| crystal | space group | case | method | remark | result |
|---|---|---|---|---|---|
| CF$_{4}$ adsorbed on Ir(111)-(2×2)-O with 0.25 ML O in fcc hollows | - | coverage 0.98 per nm², intact | vdW-DF2 | not checked against measurements | adsorption energy, defined as E(adsorbate/surface) − E(surface) − E(free adsorbate) -0.21 eV |
| diamond cubic Si | Fd-3m, No. 227 | ($\mathrm{Bi_{Si}}$–$\mathrm{H_{i}}$) defect complex, charge 0, C3v symmetry | r2SCAN | - | H–Si bond length at the defect (64-site supercell, single k-point) 1.537 Å; net integrated spin magnetization 0 μB |
| reaction of [In(C$_{3}$H$_{4}$N$_{2}$)(H$_{2}$O)$_{5}$]³⁺ with C$_{3}$H$_{4}$N$_{2}$ in water to yield [In(C$_{3}$H$_{4}$N$_{2}$)$_{2}$(H$_{2}$O)$_{4}$]³⁺ and H$_{2}$O | - | ligand, in any protonation state: pyrazole | ωB97M-V/C-PCM//B3LYP-D4 with no outer waters | the same calculation in ωB97M-V/SMD missed its lab check; a structure keeps a stray imaginary mode | log10 of the stability constant at 25 °C 5.5 |
| cassiterite (SnO$_{2}$) | - | $\mathrm{Hf_{Sn}}$, neutral | PBEsol | - | d(Hf–O) for the 4 closest O atoms 2.07 Å; stretching force constant between hafnium and each of its 4 nearest oxygen atoms 6.3 eV/Å²; d(Hf–O) for the 5th–6th nearest O atoms 2.07 Å; Hf–O stretching force constant for the 5th to 6th nearest O atoms 5.7 eV/Å² |
| the aqueous reaction H15FSi10 (SMILES F[Si]12[SiH2][SiH]3[SiH2][SiH]([SiH2][SiH]([SiH2]3)[SiH2]1)[SiH2]2) + H2O → H17FOSi10 (SMILES O[Si]1(F)[SiH2][SiH]2[SiH2][SiH]([SiH3])[SiH2][SiH]([SiH2]2)[SiH2]1) | - | undissociated molecules at 1 mol/L in pure water, no explicit solvent | PBE0-D3(BJ)/SMD//B3LYP-D4 | checked against only a few measurements | G(products) − G(reactants) at 25 °C -38.3 kJ mol⁻¹ |
| initially bare α-MoO3(010), after replacing 5.4 O per nm² by 2 F each | - | 1.29 nm² cell | r2SCAN+rVV10 | a rebuilt layer, which a real surface needn't reach; from a provisional projection; the slab may be too thin | ICOHP(F-Mo), mean for added F bonded to 1 Mo -5.35 eV; ICOBI-derived mean bond order of F–Mo bonds formed by added F having 1 Mo in the first coordination shell 0.67 |
| Zr$_{4}$Al$_{3}$ | P6/mmm, No. 191 | $\mathrm{v_{Zr}}$ | r2SCAN | not checked against measurements; a lower path may exist; uses lower magnetic states in which it wasn't relaxed | migration volume in the basal plane 9.5 Å³; in-plane attempt frequency ν* (Vineyard), basal plane 8.7 THz; unstable-mode frequency (magnitude) at the saddle point for a jump in the ab plane 2.7 THz |
| an O vacancy with added 2 F near the interface of amorphous HfO2 on amorphous In2O3 | - | 0.6 Å into the amorphous In2O3 from interface 1 | r2SCAN | one site in one model; a lower structure may be missing; not checked against measurements | energy gained by binding 2 separate interstitial F atoms from 5.8 Å into a-In$_{2}$O$_{3}$ (positive if bound), E$_{F}$ at the top of the a-In$_{2}$O$_{3}$ valence band 0.26 eV; E$_{bind}$ (>0 if bound) with respect to 2 separate F_i at 5.8 Å inside a-In$_{2}$O$_{3}$, E$_{F}$ at the a-In$_{2}$O$_{3}$ mid-gap 2.03 eV; binding energy (positive if bound) relative to 2 separate atoms of interstitial F 5.8 Å into the amorphous In$_{2}$O$_{3}$, Fermi level at the CBM of amorphous In$_{2}$O$_{3}$ 2.03 eV |
| WSi$_{2}$ | - | (2 2 -1) face, C11b structure, unreconstructed, vicinal to (110), lowest-energy edge termination in PBEsol at midway chemical potentials, whose least coordinated atom is Si with 5 neighbours, with 1 more Si atom per period than the crystal and its terraces would have | PBEsol | not checked against measurements | surface formation energy (chemical potentials midway between the pure elements' limits) 2.51 J/m2 |
| amorphous InGaZnO$_{4}$ quenched at 270 K/ps | - | O atom (bonded to 3 In and 1 Zn; 2.59 Å from the defect) at an O vacancy (charge +2; the missing O was bonded to 1 In and 2 Ga; nearest metals Ga at 1.6 Å, Ga at 2.1 Å, In at 2.3 Å, In at 3.3 Å and Zn at 3.6 Å) | r2SCAN | not checked against measurements; a learned potential made the glass; includes a lasting rearrangement of the glass; without the cell's charged background, about 0.2 eV higher per unit of positive charge; with the core hole its sign may differ | initial-state O 1s core-level shift (CLS) from the mean O binding energy in the defect-free film -0.22 eV; initial-state O 1s core-level binding energy shift relative to the same atom in the defect-free structure 0.13 eV |
| surface reaction NCHO* + O* ⟶ NCO* + OH* on the Cu(111) slab | - | - | harmonic transition-state theory on optB88-vdW//rev-vdW-DF2 | the same calculation in rev-vdW-DF2 missed its lab check on barriers | log10 of the forward rate constant in site⁻¹ s⁻¹ at 200 °C and unit coverages 1.9; log10 of the forward rate constant in site⁻¹ s⁻¹ at 300 °C and unit coverages 3.9; log10 of the forward rate constant in site⁻¹ s⁻¹ at 400 °C and unit coverages 5.3; lg(k$_{rev}$/s⁻¹) at 300 °C, site-normalised, unit coverages -6.2 |
| the gas-phase dissociative ionization e⁻ + GeHFCl → GeFCl + H⁺ + 2 e⁻ | - | - | ωB97M-V//ωB97X-D3(BJ) | not checked against measurements | thermochemical threshold at 0 K 14.54 eV |
| MoOF$_{4}$ + Si(NH$_{2}$)$_{4}$ → MoO(NH$_{2}$)F$_{3}$ + SiF(NH$_{2}$)$_{3}$ transition state (gas phase) | - | singlet path; second reactant: a molecular model of an amino group; surface modeled: silicon nitride | ωB97X-D3(BJ) | - | length of the forming Si–F bond 1.72 Å; Si–F Mayer bond order (forming bond) 0.74 |
| tetragonal (P42/nmc) ZrO$_{2}$ co-doped with 12.5 at.% Y and 6.25 at.% W (cation basis) | - | stress-free, one quasi-random Zr26Y4W2O64 cell | r2SCAN+rVV10 | the tetragonal cell is distorted, and is tetragonal only on average | ECN of O 3.2; mean O bond length 2.131 Å |
| Al adatom overlayer on Ru(0001) | - | 1.02 nm² cell | optB88-vdW//rev-vdW-DF2 | not checked against measurements | ΔE$_{f}$ per adsorbate at 1.0 nm^-2 vs. Al(s), mean -0.88 eV; ΔE$_{f}$ per adsorbate at 9.8 nm^-2 vs. Al(s), mean -1.15 eV; ΔE$_{f}$ per adsorbate at 11.8 nm^-2 vs. Al(s), mean -1.15 eV; ΔE$_{f}$ per adsorbate at 13.8 nm^-2 vs. Al(s), mean -1.09 eV; ΔE$_{f}$ per adsorbate at 15.7 nm^-2 vs. Al(s), mean -0.98 eV |
| SiMe2(NMe2)2 adsorbed on bare RuO2(110) | - | coverage 0.85 per nm², reacted: split into SiC4H12N (on O) and C2H6N (on Ru), 1 Si-N bond opened | vdW-DF2 | the same calculation in r2SCAN+rVV10 missed its lab check; other products may be lower | adsorption energy with surface reaction, referenced to the gas-phase molecule (exothermic negative) -2.92 eV |